Calculated properties

Calculations on perovskite SrTiO3 with 1 N_O and 1 F_O substitutions in 4 formula units (lowest-energy configuration found, zero stress, space group Pm, pseudocubic axes a ≤ b ≤ c, single-domain response at 0 K and constant strain) with r²SCAN+rVV10 with PBEsol's Born charges and ε∞ (remark: this method missed its lab check; functionals give different space groups; the cell is polar, so this may be a frozen ferroelectric's response; omits the quantum motion that keeps real SrTiO3 non-polar) yield a mean zero-frequency dielectric permittivity ε(0) of 95.4, a static dielectric constant along a of 115, a b-axis static k value of 113 and a static dielectric tensor component εcc of 58.3.